Computed values

[r²SCAN] Mo (Im-3m), interstitial-interstitial B–H complex, pair at 2.51 Å in a cell of 108 lattice sites, bridged by 2 host atoms, 6 Mo in the first shell of B, 4 in that of H: V_rel(pair) − ΣV_rel(isolated defects) = -0.1 Å3, maximum displacement d_max of the host atoms = 0.41 angstrom, B Bader charge = -0.98 e, closest B-Mo contact = 1.99 angstrom, H Bader charge = -0.51 e, closest H-Mo contact = 1.83 angstrom